Computed values

Task: estimate the PBEsol result for RhCoNi₂Cu₂ [Cm].
Answer: E_form 0.08 eV per atom